Zr2Sn (P63/mmc); r²SCAN; unit-cell parameter a 5.062 Å; cell length c 5.972 Å
Ba2AlBiO6 (Fm-3m); HSE06; unit-cell parameter a 8.100 Å; volumetric mass density 7.582 g/cm3; mean nearest-neighbour (NN) spacing 2.151 Å; average nearest-neighbor distance around Ba (CN = 12) 2.865 Å
Ag4Ba2Ge3Sn (P-4m2); r²SCAN; unit-cell parameter a 4.624 Å; cell length c 11.25 Å
O4VW (I41md), N substituting for O (N_O) (next to 2 V and 1 W), 4.17% N substitution; r²SCAN; unit-cell parameter a 6.661 Å; cell length c 5.633 Å; average distance from the dopant site to its 3 nearest neighbors 1.878 Å; atomic volume change ΔΩ/Ω0 0.170 %